| crystal | symmetry | method | remark | ⟨τph⁻¹⟩ (1.5 THz, 300 K) [ns⁻¹] | ⟨τph⁻¹⟩ (2 THz, 300 K) [ns⁻¹] | ⟨τph⁻¹⟩ (3 THz, 300 K) [ns⁻¹] | ⟨τph⁻¹⟩ (4 THz, 300 K) [ns⁻¹] | ⟨τph⁻¹⟩ (6 THz, 300 K) [ns⁻¹] |
|---|---|---|---|---|---|---|---|---|
| β-Ga2O3 | C2/m, no. 12 | PBEsol (partly with r²SCAN force constants) + 3- and 4-phonon and isotope scattering | not checked against measurements | 42 | 70 | 140 | 230 | 350 |